compound & space group & method & B$_0$ [GPa] \\
\hline
C$_{13}$H$_9$BrN$_2$ & P$\bar{1}$, triclinic & r2SCAN+rVV10 & 13 \\
Ag$_2$Ba$_3$In & P4/mmm, tetragonal & r2SCAN meta-GGA & 25 \\
AuPt$_2$Sr$_2$ & Immm, orthorhombic & r2SCAN meta-GGA & 83 \\
Co2Ir & Cm & r2SCAN meta-GGA & 261 \\
RuSe$_4$W$_2$ & P$\bar{1}$, triclinic & r2SCAN meta-GGA & 50 \\
Ba3Al2P4 & C2/c & r2SCAN+rVV10 & 50 \\
Ca2Cu3Ga & P63/mmc & r2SCAN meta-GGA & 70 \\
Al$_2$Au$_3$Ca$_2$ & Cmcm, orthorhombic & r2SCAN meta-GGA & 80 \\
AlCr$_3$V$_4$ & P4/mmm, tetragonal & r2SCAN meta-GGA & 125 \\
Ti5GeSi2 & I4/mcm & r2SCAN meta-GGA & 138 \\
Cu$_2$RbSe$_4$Ta & Ama2, orthorhombic & r2SCAN+rVV10 & 26 \\
Ho3Co2Ge3 & Cmcm & r2SCAN meta-GGA & 103 \\
MgO$_{20}$V$_8$ & Pm, monoclinic & r2SCAN+U+rVV10 & 58 \\
As$_4$La$_3$Y & Cmmm, orthorhombic & r2SCAN+rVV10 & 74 \\
Al$_3$CaRh$_2$ & Cmcm, orthorhombic & r2SCAN meta-GGA & 98 \\
Ir$_5$MgTi$_4$ & P4/mmm, tetragonal & r2SCAN meta-GGA & 207 \\
LaScW2C3 & Cm & r2SCAN meta-GGA & 158 \\
CaLaZnSi3 & Fmmm & r2SCAN meta-GGA & 77 \\
Y2MgVO6 & C2/m & r2SCAN+U & 160 \\
Ca2PdGa2 & C2/m & r2SCAN meta-GGA & 55 \\
AuBaSbSr & F$\bar{4}$3m, cubic & r2SCAN+rVV10 & 39 \\
MoS$_3$Ti & P2$_1$/m, monoclinic & r2SCAN meta-GGA & 95 \\
B$_{10}$PtY$_2$ & Pbam, orthorhombic & r2SCAN meta-GGA & 197 \\
H$_2$Na$_2$Pd & I4/mmm, tetragonal & r2SCAN meta-GGA & 30 \\
C$_8$H$_6$FNO & P2$_1$, monoclinic & r2SCAN+rVV10 & 14 \\
Ag$_2$Pt$_5$Zn & I4/mmm, tetragonal & r2SCAN meta-GGA & 196 \\
Li$_2$O$_{13}$Ti$_6$ & C2/m, monoclinic & r2SCAN meta-GGA & 141 \\
Al$_5$Ba$_2$GeSr$_3$ & P$\bar{6}$m2, hexagonal & r2SCAN meta-GGA & 36 \\
C$_4$H$_{16}$Br$_3$CeO$_4$ & P$\bar{1}$, triclinic & r2SCAN+rVV10 & 14 \\
O$_3$TiV & R$\bar{3}$, rhombohedral & r2SCAN+U & 190 \\
Mg$_4$Pt$_2$Sr & P4$_2$/mnm, tetragonal & r2SCAN meta-GGA & 65 \\
In$_3$Sr$_3$Zn & C2/m, monoclinic & r2SCAN meta-GGA & 33 \\